First-principles data

When Pd substituting for Ni in Ir2NiCu2Al3 (space group Cmm2) (1 in 4) is calculated with HSE06 (remark: doubtful: it includes the strain energy of another functional's geometry), the substitution energy E_sub is -0.46 eV.
When a Mg dopant on a Bi site in Na2YBiTe4 (space group P2/m) (1-in-4 replacement) is calculated with r2SCAN, the substitution energy E_sub is -0.50 eV.
We ran HSE06 on a B dopant on a C site in HfW2C2 (space group R-3m) (1-in-14 replacement) and found that its substitution energy E_sub is 0.15 eV.
When an In dopant on an Ag site in DyAgCu4 (space group F-43m) (1-in-4 replacement) is calculated with PBEsol (remark: doubtful: the cells may be in different spin or electronic states, so their differences needn't come from the stated change), the substitution energy E_sub is -0.83 eV.
We ran SevenNet-l3i5 (machine-learned potential) on a Ga dopant on a Cd site in ordered Mg0.5Cd0.5SiP2 (space group I-4) (1-in-4 replacement) and found that its substitution energy E_sub is 0.01 eV.
We ran HSE06 on Sb substituting for Sn (next to 6 Te) in ZrSnS2Te2 (space group P3m1) (1 in 8) (remark: doubtful: it includes the strain energy of another functional's geometry) and found that its substitution energy E_sub is 0.45 eV.
When B substituting for Si (site 11 of 11) in Ge5Si11 (space group Cm) (1 in 22) is calculated with HSE06 (remark: doubtful: the cell isn't fully relaxed), the substitution energy E_sub is 1.22 eV.
When a Ca dopant on a Mg site (site 2 of 2) in ordered Mg0.75Cd0.125Zn0.125O (space group Cmmm) (1-in-12 replacement) is calculated with mBEEF (remark: doubtful: it includes the strain energy of another functional's geometry), the substitution energy E_sub is 0.55 eV.
When a Sb dopant on a Ta site in TaMoN (space group P4/nmm) (1-in-8 replacement) is calculated with HSE06, the substitution energy E_sub is 5.37 eV.
When an Al dopant on a Zn site (site 2 of 2) in ordered Mg0.5Zn0.5O (space group C222) (1-in-12 replacement) is calculated with MS0 (remark: doubtful: it includes the strain energy of another functional's geometry), the substitution energy E_sub is -2.67 eV.
We ran r2SCAN on N substituting for O (14-fold site) in Ba3GaO5 (space group I4/mcm) (1 in 20) and found that its substitution energy E_sub is 5.16 eV.
We ran BLYP on B substituting for Si (next to 4 Si) in GeSi2 (space group Pmna) (1 in 16) (remark: doubtful: it includes the strain energy of another functional's geometry) and found that its substitution energy E_sub is 0.85 eV.